* spinel VMg2O4, Pt at the vanadium position (Pt_V), 1 in 4: DFT (PBEsol) density of states within about 0.4 eV of the Fermi energy 0.365 states/eV per atom, electron spin polarization in an energy window around E_F 37.61 %, total magnetic moment per cell 3.715 μB, maximum site-projected spin moment 1.143 μB